Calculated properties

r²SCAN gives AlGa₂Cu₆ (space group C2/m) a R(450 nm) of 60 %, a R(550 nm) of 68 %, a R(633 nm) of 70 % and a R(650 nm) of 70 %.

r²SCAN predicts that GaZn₇ (space group I4/mmm) has a R(450 nm) of 77 %, a R(550 nm) of 87 %, a R(633 nm) of 94 % and a R(650 nm) of 95 %.

r²SCAN gives ZrPd2Au2 (space group C2/m) a R(450 nm) of 49 %, a R(550 nm) of 54 %, a R(633 nm) of 51 % and a R(650 nm) of 50 %.

r²SCAN predicts that NbRh3Zn2 (space group Cmmm) has a R(450 nm) of 54 %, a R(550 nm) of 51 %, a R(633 nm) of 48 % and a R(650 nm) of 48 %.

r²SCAN predicts that ZrNi3Zn9 (space group C2/m) has a R(450 nm) of 52 %, a R(550 nm) of 53 %, a R(633 nm) of 57 % and a R(650 nm) of 58 %.

r²SCAN gives PdSc₂ (space group P-62m) a R(450 nm) of 40 %, a R(550 nm) of 39 %, a R(633 nm) of 43 % and a R(650 nm) of 45 %.

r²SCAN+rVV10 gives SnLa₃S₂ (space group Immm) a R(450 nm) of 33 %, a R(550 nm) of 34 %, a R(633 nm) of 34 % and a R(650 nm) of 34 %.

r²SCAN predicts that Pt₄Y₂Ge₃Si (space group P-4m2) has a R(450 nm) of 38 %, a R(550 nm) of 48 %, a R(633 nm) of 48 % and a R(650 nm) of 49 %.

r²SCAN predicts that CuPdIrZr (space group Pmmm) has a R(450 nm) of 65 %, a R(550 nm) of 65 %, a R(633 nm) of 62 % and a R(650 nm) of 62 %.

r²SCAN predicts that Zn₂AgMg₃Y₃ (space group P-62m) has a R(450 nm) of 56 %, a R(550 nm) of 69 %, a R(633 nm) of 70 % and a R(650 nm) of 69 %.

r²SCAN predicts that Ga₂Ag₅Sr (space group Immm) has a R(450 nm) of 64 %, a R(550 nm) of 77 %, a R(633 nm) of 77 % and a R(650 nm) of 77 %.

r²SCAN predicts that AlGa₄ (space group P4/mmm) has a R(450 nm) of 76 %, a R(550 nm) of 86 %, a R(633 nm) of 87 % and a R(650 nm) of 87 %.

r²SCAN predicts that AlPt₆Ca₂B (space group R-3m) has a R(450 nm) of 52 %, a R(550 nm) of 52 %, a R(633 nm) of 53 % and a R(650 nm) of 53 %.

r²SCAN predicts that SnAu₂Ba (space group R-3m) has a R(450 nm) of 37 %, a R(550 nm) of 54 %, a R(633 nm) of 65 % and a R(650 nm) of 65 %.

r²SCAN gives CdAgPu (space group P-6m2) a R(450 nm) of 57 %, a R(550 nm) of 56 %, a R(633 nm) of 57 % and a R(650 nm) of 57 %.

r²SCAN gives Mo₅VTa₄ (space group P4/mmm) a R(450 nm) of 53 %, a R(550 nm) of 52 %, a R(633 nm) of 54 % and a R(650 nm) of 56 %.

r²SCAN gives La3N2Cl (space group P63/mmc) a R(450 nm) of 15 %, a R(550 nm) of 9 %, a R(633 nm) of 39 % and a R(650 nm) of 44 %.

r²SCAN gives Ru₆MgSi₅ (space group Immm) a R(450 nm) of 42 %, a R(550 nm) of 38 %, a R(633 nm) of 32 % and a R(650 nm) of 31 %.

r²SCAN gives Zn₆ZrMg (space group Amm2) a R(450 nm) of 59 %, a R(550 nm) of 60 %, a R(633 nm) of 60 % and a R(650 nm) of 60 %.

r²SCAN gives Mo₂N₃ (space group Cm) a R(450 nm) of 43 %, a R(550 nm) of 44 %, a R(633 nm) of 45 % and a R(650 nm) of 45 %.

r²SCAN predicts that Rh₄WMg₃ (space group I4/mmm) has a R(450 nm) of 50 %, a R(550 nm) of 54 %, a R(633 nm) of 54 % and a R(650 nm) of 54 %.

r²SCAN gives GaCo₄Fe₃ (space group P4/mmm) a R(450 nm) of 53 %, a R(550 nm) of 58 %, a R(633 nm) of 60 % and a R(650 nm) of 60 %.

r²SCAN gives Ga₃ZnAg₂ (space group Pmm2) a R(450 nm) of 81 %, a R(550 nm) of 83 %, a R(633 nm) of 83 % and a R(650 nm) of 83 %.

r²SCAN predicts that Sn₆PtSr₂ (space group P-3m1) has a R(450 nm) of 62 %, a R(550 nm) of 61 %, a R(633 nm) of 60 % and a R(650 nm) of 60 %.